{"formula": "Hf₂TiPd intermetallic", "sg": "P4/mmm, No. 123", "xc": "r²SCAN", "plasma frequency ωp [eV]": 3.16, "RMS Fermi velocity [×10⁵ m/s]": 3.16, "product of resistivity and mean free path [×10⁻¹⁶ Ω m²]": 16.7, "lowest plasma frequency ωp [eV]": 3.15, "maximum plasma frequency [eV]": 3.18, "resistivity × MFP along the best axis [×10⁻¹⁶ Ω m²]": 16.6}
{"formula": "MgWRu₂ intermetallic", "sg": "Fm-3m, No. 225", "xc": "r²SCAN", "plasma frequency ωp [eV]": 2.24, "RMS Fermi velocity [×10⁵ m/s]": 5.18, "product of resistivity and mean free path [×10⁻¹⁶ Ω m²]": 53.5}
{"formula": "Y₅Zn₂Ga intermetallic", "sg": "I4/mcm, No. 140", "xc": "r²SCAN", "plasma frequency ωp [eV]": 1.73, "RMS Fermi velocity [×10⁵ m/s]": 2.07, "product of resistivity and mean free path [×10⁻¹⁶ Ω m²]": 37.0, "lowest plasma frequency ωp [eV]": 1.47, "maximum plasma frequency [eV]": 1.85, "resistivity × MFP along the best axis [×10⁻¹⁶ Ω m²]": 32.2}
{"formula": "yttrium silver silicide (Y₃Ag₂Si₄)", "sg": "C2/m, No. 12", "xc": "r²SCAN", "plasma frequency ωp [eV]": 3.29, "RMS Fermi velocity [×10⁵ m/s]": 4.91, "product of resistivity and mean free path [×10⁻¹⁶ Ω m²]": 24.6, "lowest plasma frequency ωp [eV]": 2.66, "maximum plasma frequency [eV]": 3.60, "resistivity × MFP along the best axis [×10⁻¹⁶ Ω m²]": 21.3}
{"formula": "dysprosium rhodium germanide (Dy₄Rh₇Ge₆)", "sg": "Im-3m, No. 229", "xc": "r²SCAN", "plasma frequency ωp [eV]": 2.79, "RMS Fermi velocity [×10⁵ m/s]": 3.06, "product of resistivity and mean free path [×10⁻¹⁶ Ω m²]": 21.0}
{"formula": "PrNi2B2C", "sg": "I4/mmm", "xc": "r²SCAN", "plasma frequency ωp [eV]": 4.57, "RMS Fermi velocity [×10⁵ m/s]": 5.08, "product of resistivity and mean free path [×10⁻¹⁶ Ω m²]": 12.4, "lowest plasma frequency ωp [eV]": 3.90, "maximum plasma frequency [eV]": 4.87, "resistivity × MFP along the best axis [×10⁻¹⁶ Ω m²]": 10.6}
{"formula": "Ca₇Sb₃N₂", "sg": "Cmmm, No. 65", "xc": "r²SCAN", "plasma frequency ωp [eV]": 1.92, "RMS Fermi velocity [×10⁵ m/s]": 3.07, "product of resistivity and mean free path [×10⁻¹⁶ Ω m²]": 45.4, "lowest plasma frequency ωp [eV]": 1.37, "maximum plasma frequency [eV]": 2.32, "resistivity × MFP along the best axis [×10⁻¹⁶ Ω m²]": 31.0}
{"formula": "YMgZr intermetallic", "sg": "Pmmn, No. 59", "xc": "r²SCAN", "plasma frequency ωp [eV]": 2.91, "RMS Fermi velocity [×10⁵ m/s]": 3.29, "product of resistivity and mean free path [×10⁻¹⁶ Ω m²]": 20.8, "lowest plasma frequency ωp [eV]": 2.10, "maximum plasma frequency [eV]": 3.59, "resistivity × MFP along the best axis [×10⁻¹⁶ Ω m²]": 12.9}
{"formula": "niobium nickel aluminum silicide (Nb₃NiAl₃Si₂)", "sg": "P-62m, No. 189", "xc": "r²SCAN", "plasma frequency ωp [eV]": 1.79, "RMS Fermi velocity [×10⁵ m/s]": 3.12, "product of resistivity and mean free path [×10⁻¹⁶ Ω m²]": 50.9, "lowest plasma frequency ωp [eV]": 1.60, "maximum plasma frequency [eV]": 2.11, "resistivity × MFP along the best axis [×10⁻¹⁶ Ω m²]": 38.0}
{"formula": "Nb₃Ru₄Sn intermetallic", "sg": "Pmma, No. 51", "xc": "r²SCAN", "plasma frequency ωp [eV]": 2.88, "RMS Fermi velocity [×10⁵ m/s]": 2.46, "product of resistivity and mean free path [×10⁻¹⁶ Ω m²]": 16.2, "lowest plasma frequency ωp [eV]": 2.68, "maximum plasma frequency [eV]": 3.02, "resistivity × MFP along the best axis [×10⁻¹⁶ Ω m²]": 15.5}
{"formula": "titanium rhodium phosphide (TiRhP)", "sg": "P-62m, No. 189", "xc": "r²SCAN", "plasma frequency ωp [eV]": 1.82, "RMS Fermi velocity [×10⁵ m/s]": 2.11, "product of resistivity and mean free path [×10⁻¹⁶ Ω m²]": 33.0, "lowest plasma frequency ωp [eV]": 1.70, "maximum plasma frequency [eV]": 2.05, "resistivity × MFP along the best axis [×10⁻¹⁶ Ω m²]": 27.2}
{"formula": "Zr4As3P", "sg": "P-3m1", "xc": "r²SCAN", "plasma frequency ωp [eV]": 2.87, "RMS Fermi velocity [×10⁵ m/s]": 4.55, "product of resistivity and mean free path [×10⁻¹⁶ Ω m²]": 30.1, "lowest plasma frequency ωp [eV]": 2.17, "maximum plasma frequency [eV]": 3.16, "resistivity × MFP along the best axis [×10⁻¹⁶ Ω m²]": 25.4}
{"formula": "La₃Pt intermetallic", "sg": "Cmcm, No. 63", "xc": "r²SCAN", "plasma frequency ωp [eV]": 2.79, "RMS Fermi velocity [×10⁵ m/s]": 2.67, "product of resistivity and mean free path [×10⁻¹⁶ Ω m²]": 18.2, "lowest plasma frequency ωp [eV]": 2.63, "maximum plasma frequency [eV]": 2.92, "resistivity × MFP along the best axis [×10⁻¹⁶ Ω m²]": 16.7}
{"formula": "MgRuGa2", "sg": "P21/c", "xc": "r²SCAN", "plasma frequency ωp [eV]": 1.93, "RMS Fermi velocity [×10⁵ m/s]": 2.89, "product of resistivity and mean free path [×10⁻¹⁶ Ω m²]": 43.0, "lowest plasma frequency ωp [eV]": 1.45, "maximum plasma frequency [eV]": 2.43, "resistivity × MFP along the best axis [×10⁻¹⁶ Ω m²]": 30.1}
{"formula": "calcium indium silicide (Ca₃In₂Si₄)", "sg": "C2/m, No. 12", "xc": "r²SCAN", "plasma frequency ωp [eV]": 1.98, "RMS Fermi velocity [×10⁵ m/s]": 4.47, "product of resistivity and mean free path [×10⁻¹⁶ Ω m²]": 61.5, "lowest plasma frequency ωp [eV]": 1.10, "maximum plasma frequency [eV]": 2.48, "resistivity × MFP along the best axis [×10⁻¹⁶ Ω m²]": 43.1}
{"formula": "tungsten cobalt silicide (WCoSi)", "sg": "Pnma, No. 62", "xc": "r²SCAN", "plasma frequency ωp [eV]": 2.10, "RMS Fermi velocity [×10⁵ m/s]": 2.14, "product of resistivity and mean free path [×10⁻¹⁶ Ω m²]": 25.5, "lowest plasma frequency ωp [eV]": 1.97, "maximum plasma frequency [eV]": 2.20, "resistivity × MFP along the best axis [×10⁻¹⁶ Ω m²]": 23.8}
{"formula": "barium iron carbide (BaFe₂C₂)", "sg": "I4/mmm, No. 139", "xc": "r²SCAN", "plasma frequency ωp [eV]": 2.00, "RMS Fermi velocity [×10⁵ m/s]": 2.23, "product of resistivity and mean free path [×10⁻¹⁶ Ω m²]": 30.2, "lowest plasma frequency ωp [eV]": 1.71, "maximum plasma frequency [eV]": 2.12, "resistivity × MFP along the best axis [×10⁻¹⁶ Ω m²]": 26.5}
{"formula": "Sc₄Rh₂PdSn intermetallic", "sg": "R-3m, No. 166", "xc": "r²SCAN", "plasma frequency ωp [eV]": 3.64, "RMS Fermi velocity [×10⁵ m/s]": 4.19, "product of resistivity and mean free path [×10⁻¹⁶ Ω m²]": 17.2, "lowest plasma frequency ωp [eV]": 3.37, "maximum plasma frequency [eV]": 3.77, "resistivity × MFP along the best axis [×10⁻¹⁶ Ω m²]": 15.9}
{"formula": "Mn₂VAl intermetallic", "sg": "Fm-3m, No. 225", "xc": "r²SCAN", "plasma frequency ωp [eV]": 4.26, "RMS Fermi velocity [×10⁵ m/s]": 4.75, "product of resistivity and mean free path [×10⁻¹⁶ Ω m²]": 14.2, "degree of spin polarization of the current [%]": 77}
{"formula": "Ir2Al8Si", "sg": "C2/m", "xc": "r²SCAN", "plasma frequency ωp [eV]": 4.22, "RMS Fermi velocity [×10⁵ m/s]": 7.09, "product of resistivity and mean free path [×10⁻¹⁶ Ω m²]": 20.7, "lowest plasma frequency ωp [eV]": 3.83, "maximum plasma frequency [eV]": 4.76, "resistivity × MFP along the best axis [×10⁻¹⁶ Ω m²]": 17.7}
{"formula": "titanium nitride (Ti₅N₂)", "sg": "C2/c, No. 15", "xc": "r²SCAN", "plasma frequency ωp [eV]": 2.07, "RMS Fermi velocity [×10⁵ m/s]": 2.04, "product of resistivity and mean free path [×10⁻¹⁶ Ω m²]": 25.3, "lowest plasma frequency ωp [eV]": 1.87, "maximum plasma frequency [eV]": 2.37, "resistivity × MFP along the best axis [×10⁻¹⁶ Ω m²]": 19.7}
{"formula": "Ca₅LaMg₆ intermetallic", "sg": "Immm, No. 71", "xc": "r²SCAN", "plasma frequency ωp [eV]": 3.21, "RMS Fermi velocity [×10⁵ m/s]": 3.75, "product of resistivity and mean free path [×10⁻¹⁶ Ω m²]": 19.8, "lowest plasma frequency ωp [eV]": 3.17, "maximum plasma frequency [eV]": 3.24, "resistivity × MFP along the best axis [×10⁻¹⁶ Ω m²]": 18.4}
{"formula": "CaInGa₃ intermetallic", "sg": "Pmn2₁, No. 31", "xc": "r²SCAN", "plasma frequency ωp [eV]": 3.73, "RMS Fermi velocity [×10⁵ m/s]": 8.01, "product of resistivity and mean free path [×10⁻¹⁶ Ω m²]": 29.8, "lowest plasma frequency ωp [eV]": 3.27, "maximum plasma frequency [eV]": 4.41, "resistivity × MFP along the best axis [×10⁻¹⁶ Ω m²]": 23.0}
{"formula": "scandium gallium telluride (Sc₄GaTe₃)", "sg": "P2/c, No. 13", "xc": "r²SCAN", "plasma frequency ωp [eV]": 2.81, "RMS Fermi velocity [×10⁵ m/s]": 4.59, "product of resistivity and mean free path [×10⁻¹⁶ Ω m²]": 29.2, "lowest plasma frequency ωp [eV]": 2.60, "maximum plasma frequency [eV]": 2.97, "resistivity × MFP along the best axis [×10⁻¹⁶ Ω m²]": 26.7}
{"formula": "barium palladium tin antimonide (BaPd₂SnSb)", "sg": "P2₁/m, No. 11", "xc": "r²SCAN", "plasma frequency ωp [eV]": 4.52, "RMS Fermi velocity [×10⁵ m/s]": 6.26, "product of resistivity and mean free path [×10⁻¹⁶ Ω m²]": 15.7, "lowest plasma frequency ωp [eV]": 3.27, "maximum plasma frequency [eV]": 5.04, "resistivity × MFP along the best axis [×10⁻¹⁶ Ω m²]": 12.7}
{"formula": "BaCuGa intermetallic", "sg": "P-1, No. 2", "xc": "r2SCAN+rVV10", "plasma frequency ωp [eV]": 2.83, "RMS Fermi velocity [×10⁵ m/s]": 4.19, "product of resistivity and mean free path [×10⁻¹⁶ Ω m²]": 26.8, "lowest plasma frequency ωp [eV]": 1.99, "maximum plasma frequency [eV]": 3.26, "resistivity × MFP along the best axis [×10⁻¹⁶ Ω m²]": 21.0}
{"formula": "MoCr intermetallic", "sg": "Imma, No. 74", "xc": "r²SCAN", "plasma frequency ωp [eV]": 4.81, "RMS Fermi velocity [×10⁵ m/s]": 6.25, "product of resistivity and mean free path [×10⁻¹⁶ Ω m²]": 13.8, "lowest plasma frequency ωp [eV]": 4.15, "maximum plasma frequency [eV]": 5.12, "resistivity × MFP along the best axis [×10⁻¹⁶ Ω m²]": 12.1}
{"formula": "silver fluoride (Ag₅F₂)", "sg": "C2/m, No. 12", "xc": "r²SCAN", "plasma frequency ωp [eV]": 4.56, "RMS Fermi velocity [×10⁵ m/s]": 8.80, "product of resistivity and mean free path [×10⁻¹⁶ Ω m²]": 21.9, "lowest plasma frequency ωp [eV]": 2.38, "maximum plasma frequency [eV]": 6.34, "resistivity × MFP along the best axis [×10⁻¹⁶ Ω m²]": 11.8}
{"formula": "AsSe₅", "sg": "Cm, No. 8", "xc": "r2SCAN+rVV10", "plasma frequency ωp [eV]": 2.88, "RMS Fermi velocity [×10⁵ m/s]": 5.79, "product of resistivity and mean free path [×10⁻¹⁶ Ω m²]": 36.1, "lowest plasma frequency ωp [eV]": 1.20, "maximum plasma frequency [eV]": 4.07, "resistivity × MFP along the best axis [×10⁻¹⁶ Ω m²]": 18.1}
{"formula": "Hf2NbN3", "sg": "C2/m", "xc": "r²SCAN", "plasma frequency ωp [eV]": 6.50, "RMS Fermi velocity [×10⁵ m/s]": 7.45, "product of resistivity and mean free path [×10⁻¹⁶ Ω m²]": 9.17, "lowest plasma frequency ωp [eV]": 5.44, "maximum plasma frequency [eV]": 7.20, "resistivity × MFP along the best axis [×10⁻¹⁶ Ω m²]": 7.43}
{"formula": "Y6SnS5", "sg": "C2/m", "xc": "r²SCAN", "plasma frequency ωp [eV]": 3.90, "RMS Fermi velocity [×10⁵ m/s]": 6.11, "product of resistivity and mean free path [×10⁻¹⁶ Ω m²]": 20.6, "lowest plasma frequency ωp [eV]": 3.69, "maximum plasma frequency [eV]": 4.23, "resistivity × MFP along the best axis [×10⁻¹⁶ Ω m²]": 18.4}
{"formula": "palladium tin sulfide (Pd₆Sn₂S)", "sg": "P-62m, No. 189", "xc": "r²SCAN", "plasma frequency ωp [eV]": 3.94, "RMS Fermi velocity [×10⁵ m/s]": 5.82, "product of resistivity and mean free path [×10⁻¹⁶ Ω m²]": 19.1, "lowest plasma frequency ωp [eV]": 3.88, "maximum plasma frequency [eV]": 4.05, "resistivity × MFP along the best axis [×10⁻¹⁶ Ω m²]": 17.2}